Computed values

According to MS0, CsRbMg3SiAs4 (P2) (+4.5% shear strain between [010] and [100]) has a computed band gap of 1.6 eV.